Simulation summary

[HISS+SOC] ZnSnS (P21/m), on the lattice of HgSnS: theoretical band gap = 0.00 eV